Computed values

formula & symmetry & system & theory & total magnetic moment change ΔM upon vacancy formation [μ_B] \\
\hline
Y$_2$InN (yttrium indium nitride) & Cmcm, no. 63 & neutral vacancy on the indium sublattice & r2SCAN & -0.35 \\
KYTe$_2$ (potassium yttrium telluride) & R$\bar{3}$m, no. 166 & neutral vacancy on the tellurium sublattice & r²SCAN+rVV10 & 0.00 \\